DFT results

formula	system	theory	remark	result
densified amorphous SiO2	one HCl molecule, at one cell's lowest site, centred 3.01 Å from the nearest atom of the undisturbed glass, closest contact H to O 2.04 Å	rev-vdW-DF2 on r2SCAN+rVV10 geometries	not checked against measurements; the glass is a bond-switching model; for the intact gas, which may also react with the glass	solution energy (from the free gas, negative if bound) -0.17 eV
added W atom in a-Ru<sub>37</sub>Ta<sub>37</sub>N<sub>26</sub>	largest-void insertion with ionic relaxation, mean of the per-site values	r²SCAN	not checked against measurements; a learned potential made the glass	solution energy (against bulk W) 1.40 eV
added Cu atom in a-MgSiO<sub>3</sub>	q = +1 e, Fermi level in mid-gap, arithmetic mean over the global-minimum sites of the cells	PBEsol on r2SCAN geometries	not checked against measurements; a learned potential made the glass; the glass settled further in some cells	solution energy (against bulk Cu) 0.89 eV; solution energy (against a free Cu atom) -3.18 eV
an extra Zn atom in hydrogenated amorphous silicon nitride (SiN:H) with 20% H	charge 0, mean over cells' lowest sites	r²SCAN	not checked against measurements; the glass is a bond-switching model; the guest binds to a flaw of the glass in some cells	solution energy (against bulk Zn) 0.84 eV; solution energy (against a free Zn atom) -0.64 eV